Crystal; Symmetry; Case; Theory; Remark; Vacuum work function [eV]; lab value
epsilon-FeSi-type NiSi; -; (001) surface plane, 4.5 Å film; GGA-PBE; -; 4.63; NiSi (Pnma): work function 4.84 eV
hcp Ni; P63/mmc, No. 194; (0001) surface plane, 15.9 Å film; DFT-LDA; -; 5.52; Ni (phase not stated): work function 5.22 eV (one particular crystal face)
MoN2Ti; P-6m2, No. 187; (11-20) surface plane, 7.1 Å film; GGA-PBE; -; 4.01; -
C3HfTa2; P-3m1, No. 164; (10-10) surface plane, 11.0 Å film; GGA-PBE; -; 4.57; -
AuCuSn2; Imm2, No. 44; (010) surface plane, 15.7 Å film; PBE+D3(BJ); -; 4.49; -
Te2W; -; antimony-on-tellurium substitution in a sheet, under +1% of biaxial strain in its plane, 4.17% Sb; DFT-LDA; doubtful; 4.84; -
B2 RhSc; -; (110) surface plane, 9.0 Å film; GGA-PBEsol; -; 4.11; -
B12Y; Fm-3m, No. 225; (001) surface plane, 11.2 Å film; DFT-LDA; -; 5.56; B12Y (Fm-3m): work function 4.6 eV
Se2Sn3Te; Immm, No. 71; (100) surface plane, 6.5 Å film; GGA-PBEsol; -; 4.23; -
AgCuSn; I4/mmm, No. 139; (001) surface plane, 19.2 Å film; r²SCAN; -; 4.43; -
AgAl; R-3m, No. 166; (10-11) surface plane, 7.7 Å film; PW91; -; 3.89; -
Ti3CN2; I4/mmm; (001) surface, 12.7 Å film; r2SCAN+rVV10; -; 2.97; -
VWC; Pmn21; (100) surface, 5.9 Å film; GGA-PBE; -; 4.21; -
GeSc2SeTe3; -; neutral tellurium-site vacancy (site 2 of 3) in a sheet, 28-atom cell; DFT-LDA; doubtful; 5.78; -
C2CrTi; R-3m, No. 166; (10-10) surface plane, 5.1 Å film; GGA-PBE; doubtful; 4.34; -
α-BiLi; -; (110) surface plane, 11.8 Å film; r2SCAN+D3(BJ); -; 4.04; -
NRuW; P4/nmm, No. 129; (100) surface plane, 7.1 Å film; PBE+rVV10L; -; 4.69; -
Al4CuRu; I422, No. 97; (100) surface plane, 12.0 Å film; vdW-DF-C09; -; 4.08; -
Co4Pd3; -; (100)-oriented slab, about 10 Å thick ({211} on the underlying cubic axes), with Ni for the outermost Pd; GGA-PBEsol; -; 4.66; -
B2 AgCd; -; (110) surface plane, 4.7 Å film; GGA-PBEsol; -; 4.23; -
CoNiSi4; C2/m, No. 12; (100) surface plane, 18.5 Å film; GGA-PBEsol; -; 4.95; -
W3Ag; Pm-3m; (111) surface, 4.6 Å film; BLYP; -; 4.07; -
Al6CoIr5; Cmmm, No. 65; (010) surface plane, 6.4 Å film; DFT-LDA; doubtful; 5.12; -
CsCl-type LiAg; Pm-3m; (110) surface, 13.2 Å film; GGA-PBEsol; -; 3.50; -
orthorhombic InS; Pnnm; (010) surface, 21.4 Å film; PBEsol0; -; 4.44; -
Cu2Y; Imma, No. 74; (100) surface plane, 8.5 Å film; DFT-LDA; -; 4.00; -
Ni2GaAs; Pmn21; (100) surface, 5.1 Å film; GGA-PBEsol; -; 4.77; -
Al2NP; R-3m, No. 166; (11-20) surface plane, 9.4 Å film; PBE+D3(BJ); doubtful; 4.54; -
AsNbSi; P4/nmm, No. 129; (100) surface plane, 8.7 Å film; r²SCAN; -; 4.55; -
ordered Hf0.5Ti1.5N; Amm2, No. 38; (010) surface plane, 13.9 Å film; GGA-PBEsol; -; 3.61; -
Ge2NiPt; P21/m, No. 11; (010) surface plane, 7.2 Å film; PBE+rVV10L; -; 4.73; -
TaNbC2; P-6m2; (11-20) surface, 3.7 Å film; GGA-PBEsol; -; 4.02; -